Calculations on gamma-SnF2 with an independent-particle absorption spectrum (r²SCAN+rVV10, shifted to HSE06's gap) (remark: by direct transitions alone, 0.70 eV above the indirect gap) yield a photon energy at which the absorption coefficient reaches 1 μm⁻¹ of 4.87 eV.
With r²SCAN+rVV10 with independent particles and HSE06's gap, where absorption reaches 1 per μm, we obtain for Be10P2Se7 [P42/nmc] (remark: 1.27 eV above the gap) a photon energy at which the absorption coefficient reaches 1 μm⁻¹ of 2.99 eV.
Calculations on KNaB10C2 [I4mm] (gap: G0W0, wavelength: 1550, thickness: 500) with r²SCAN with independent particles and G0W0's gap, where absorption reaches 1 per μm (remark: by direct transitions alone, 1.82 eV above the indirect gap) yield a photon energy at which the absorption coefficient reaches 1 μm⁻¹ of 4.06 eV.
With r²SCAN with independent particles and HSE06's gap, where absorption reaches 1 per μm, we obtain for CsSbF6 [R-3] (gap: HSE06, wavelength: 589, thickness: 500) (remark: by direct transitions alone, 0.35 eV above the indirect gap) a photon energy at which the absorption coefficient reaches 1 μm⁻¹ of 8.20 eV.
With r²SCAN with independent particles and HSE06's gap, where absorption reaches 1 per μm, we obtain for tetragonal BaCu2S2 (gap: HSE06, wavelength: 589, thickness: 500) a photon energy at which the absorption coefficient reaches 1 μm⁻¹ of 1.45 eV.
With r²SCAN+rVV10 with independent particles and HSE06's gap, where absorption reaches 1 per μm, we obtain for WSi2As2P2 [R3m] (remark: by direct transitions alone, 0.13 eV above the indirect gap) a photon energy at which the absorption coefficient reaches 1 μm⁻¹ of 0.66 eV.
Calculations on Rb2GeBr6 [Fm-3m] with an independent-particle absorption spectrum (r²SCAN, shifted to HSE06's gap) yield a photon energy at which the absorption coefficient reaches 1 μm⁻¹ of 2.33 eV, an IPA optical dielectric constant of 3.61, a polarization anisotropy of the absorption onset of 0.00 eV and a computed optical absorption edge minus bandgap of 0.59 eV.
With r²SCAN with independent particles and r²SCAN's gap, where absorption reaches 1 per μm, we obtain for magnesium titanium sulfide (Mg2TiS4) [Cmmm] a photon energy at which the absorption coefficient reaches 1 μm⁻¹ of 0.88 eV.
Calculations on sodium barium titanium nitride (Na2BaTi2N4) [I41/acd] with r²SCAN with independent particles and HSE06's gap, where absorption reaches 1 per μm (remark: by direct transitions alone, 0.21 eV above the indirect gap) yield a photon energy at which the absorption coefficient reaches 1 μm⁻¹ of 3.01 eV.
Calculations on Sn2OF2 [C2/m] with r²SCAN with independent particles and HSE06's gap, where absorption reaches 1 per μm (remark: by direct transitions alone, 0.12 eV above the indirect gap) yield a photon energy at which the absorption coefficient reaches 1 μm⁻¹ of 3.50 eV.
With r²SCAN with independent particles and HSE06's gap, where absorption reaches 1 per μm, we obtain for Hg3TiTcO3F7 [Pc] (remark: by direct transitions alone, 0.06 eV above the indirect gap) a photon energy at which the absorption coefficient reaches 1 μm⁻¹ of 2.31 eV.
With r²SCAN+rVV10 with independent particles and HSE06's gap, where absorption reaches 1 per μm, we obtain for Ge7SiAs8Se8 [Fdd2] (gap: HSE06, wavelength: 589, thickness: 500) (remark: by direct transitions alone, 0.15 eV above the indirect gap) a photon energy at which the absorption coefficient reaches 1 μm⁻¹ of 2.45 eV.
Calculations on BiSI [Pnma] with r²SCAN+rVV10 with independent particles and r²SCAN+rVV10's gap, where absorption reaches 1 per μm (remark: by direct transitions alone, 0.22 eV above the indirect gap) yield a photon energy at which the absorption coefficient reaches 1 μm⁻¹ of 2.17 eV.
Calculations on tantalum nickel selenide (Ta2Ni3Se8) [Pbam] with an independent-particle absorption spectrum (r²SCAN, shifted to HSE06's gap) (remark: by direct transitions alone, 0.35 eV above the indirect gap) yield a photon energy at which the absorption coefficient reaches 1 μm⁻¹ of 1.20 eV.
With r²SCAN+rVV10 with independent particles and HSE06's gap, where absorption reaches 1 per μm, we obtain for AsTeI [P3m1] (remark: by direct transitions alone, 0.12 eV above the indirect gap) a photon energy at which the absorption coefficient reaches 1 μm⁻¹ of 1.55 eV.
With r²SCAN with independent particles and HSE06's gap, where absorption reaches 1 per μm, we obtain for calcium aluminum phosphide (CaAl2P2) [R-3m] (remark: by direct transitions alone, 1.57 eV above the indirect gap) a photon energy at which the absorption coefficient reaches 1 μm⁻¹ of 2.38 eV.
Calculations on Ag3B6O10I [R3m] (gap: HSE06, wavelength: 532, thickness: 500) with r²SCAN with independent particles and HSE06's gap, where absorption reaches 1 per μm (remark: by direct transitions alone, 0.72 eV above the indirect gap) yield a photon energy at which the absorption coefficient reaches 1 μm⁻¹ of 4.25 eV.
Calculations on K3BN2 [P42/mnm] with an independent-particle absorption spectrum (r²SCAN+rVV10, shifted to HSE06's gap) yield a photon energy at which the absorption coefficient reaches 1 μm⁻¹ of 3.38 eV, an IPA optical dielectric constant of 3.19, a polarization anisotropy of the absorption onset of 0.12 eV and a computed optical absorption edge minus bandgap of 0.91 eV.
With an independent-particle absorption spectrum (r²SCAN, shifted to HSE06's gap), we obtain for fluorite ThO2 (remark: by direct transitions alone, 0.23 eV above the indirect gap) a photon energy at which the absorption coefficient reaches 1 μm⁻¹ of 6.35 eV.
Calculations on magnesium cadmium tin phosphide (MgCdSn2P4) [I-4] with r²SCAN+rVV10 with independent particles and r²SCAN+rVV10's gap, where absorption reaches 1 per μm yield a photon energy at which the absorption coefficient reaches 1 μm⁻¹ of 1.45 eV.
Calculations on Na5S2Br [P3m1] with an independent-particle absorption spectrum (r²SCAN+rVV10, shifted to HSE06's gap) yield a photon energy at which the absorption coefficient reaches 1 μm⁻¹ of 3.19 eV, an IPA optical dielectric constant of 3.02, an Abbe coefficient of 16.1, a polarization anisotropy of the absorption onset of 0.39 eV and a computed optical absorption edge minus bandgap of 0.12 eV.
Calculations on Hg2Sb4O5Br4 [P21/c] with r²SCAN with independent particles and HSE06's gap, where absorption reaches 1 per μm yield a photon energy at which the absorption coefficient reaches 1 μm⁻¹ of 3.43 eV.
Calculations on potassium copper arsenide (K5CuAs2) [P63/mmc] with r²SCAN+rVV10 with independent particles and HSE06's gap, where absorption reaches 1 per μm (remark: by direct transitions alone, 0.65 eV above the indirect gap) yield a photon energy at which the absorption coefficient reaches 1 μm⁻¹ of 1.65 eV.
Calculations on lithium copper vanadium sulfide (LiCu2VS4) [P-42m] with r²SCAN+rVV10 with independent particles and HSE06's gap, where absorption reaches 1 per μm (remark: by direct transitions alone, 0.70 eV above the indirect gap) yield a photon energy at which the absorption coefficient reaches 1 μm⁻¹ of 2.63 eV.